MACE-MPA-0 (machine-learned potential) predicts that AuCu2Ag [P4/mmm] (remark: doubtful: the cell and its end members may not have kept one structure) has an energy of mixing from AuCu3 and AuAg3 in the Pm-3m structure of 50.80 meV/atom.